Calculated properties

Within LDA, a parallel bilayer of InSe in AbbA AbbA stacking (at -4% biaxial strain, sites lettered from the bottom, anions in capitals) (remark: not checked against measurements) is found to have an E_rel (reference: AbbA BccB stacking) of 63.48 meV per unit cell and an interlayer separation measured between the facing planes of atoms of 3.684 Å.

Within HSE06, Te on Sb's site in AlSb (F-43m) (remark: a charge may not be stable; a further charge may be stable; this method missed its lab check) is found to have a q_max (stable charge states) of 1 e and a lowest stable defect charge state of -1 e.

Within r2SCAN, the Ag-on-Ru substitutional defect at a CsCl-type RuAl Σ5 (310)[001] symmetric tilt CSL boundary (3.55 solute atoms per nm²) (remark: the solute's site lies off the boundary plane) is found to have a closest Ag-Al approach of 2.44 Å, a closest Ag-Ru approach of 2.72 Å, a minimum Ag-Ag distance of 2.98 Å, an Ag solute Bader net charge of -0.52 e and an extra boundary-normal displacement of the grains compared with the clean boundary (positive = expansion) of 0.09 Å.

Within ωB97M-V//r2SCAN+rVV10, the reaction Al* + 3 F* + H(Me2amd)(g) → Al vacancy + AlF2(Me2amd)(g) + HF(g) (Me2amd = N,N'-dimethylacetamidinate) at a top Al atom (originally bonded to 5 F) on α-AlF3(11-20) (1.39 nm² cell) (remark: r2SCAN+rVV10 missed its lab check on which materials etch) is found to have an overall reaction energy per atom removed of 3.66 eV.

Within RPBE//rev-vdW-DF2, the reaction Nb(CH3O)5* + H* → Nb(CH3O)4* + CH3OH* on Si-terminated NbSi2(10-12) (remark: this method puts whole depositions too far uphill) is found to have a reaction energy E_rxn, non-interacting separate adsorbates of 0.32 eV.

the SiH2/TiN(100) adsorption system with a bare substrate (coverage 0.86 per nm², intact) was studied in r2SCAN+rVV10 (remark: this method missed its lab check), where its E_ads (negative for stable adsorption) equals -3.09 eV.

Within HSE06 at r2SCAN's lattice, interstitial N next to interstitial O in diamond cubic Si (Fd-3m) (charge +1, Cs symmetry, local vibrational mode: the 2nd highest of 6) is found to have a harmonic wavenumber for a supercell of 64 lattice sites with single-k-point sampling of 831 cm⁻¹.

An O atom (bonded to 1 In, 1 Ga and 1 Zn; to 2 In, 1 Ga and 1 Zn without the defect; 3.42 Å from the defect) at an O vacancy holding one H (charge -1; as H on metal; the missing O was bonded to 1 In, 1 Ga and 1 Zn; nearest metals In at 2.2 Å, In at 2.6 Å, Ga at 3.3 Å, Zn at 3.6 Å and Ga at 3.8 Å) in amorphous In-Ga-Zn oxide (In:Ga:Zn = 2:1:1) was studied in LAK on r2SCAN geometries (remark: such values missed their lab check; a learned potential made the glass; it may ionize in a larger cell; metals trap two of the electrons, and in HSE06 such forms are almost never as stable as charge +1; includes a lasting rearrangement of the glass), where its ¹⁷O NMR quadrupolar coupling parameter C_Q equals 3.20 MHz.

a dangling bond on a Ga atom back-bonded to two As and one O, near the interface between Al2O3 and GaAs(001) terminated by Ga (0.8 Å into the GaAs from interface 1, the upper cation-terminated (001) face of GaAs against Al2O3, total charge 0, reaction: Ga• + H2O → Ga-OH + H) was studied in HSE06 + transition-state theory with a kT/h prefactor (remark: one path at one site in one model; the released atom ends up bonded, not free; an end point may not be fully relaxed; more than one step, with one saddle converged; the products have a lower arrangement; not checked against measurements), where its log10 of the ZPE-corrected reverse rate constant in s⁻¹ at 125 °C equals 8.0 and its log10 of the ZPE-corrected reverse rate constant in s⁻¹ at 400 °C equals 10.2.

Within r2SCAN+rVV10, the reaction Si-N + HF → Si-F + H-N of one molecule with one Si-N bond in amorphous SiN:H containing 20 at.% hydrogen (modeled as Si44N62H26) (at one 1.8 Å bond picked as typical, with the attacked Si bonded to 4 N, and the leaving N to 3 Si at angles of 113° and 140° to the bond) (remark: the glass is a bond-switching model; the attacked bond doesn't fully break) is found to have a computed zone-center band gap of the reacted supercell of 4.21 eV.

Within RPBE//r2SCAN+rVV10, bixbyite-type In2O3(111) prehydroxylated with 3.4 OH/nm² in bridge sites, after uptake of 2.3 HF/nm² (1.78 nm² cell) (remark: a rebuilt layer, which a real surface needn't reach) is found to have a change in the vacuum level from the unmodified surface, with potentials aligned deep in the slab of 1.12 eV.

TaO(OH)2–NHTaO(OH)2 in an aqueous environment (before any attack on the bond shown by the dash) was studied in B3LYP-D4/C-PCM, where its Ta(central)–N(leaving) bond length equals 2.019 Å.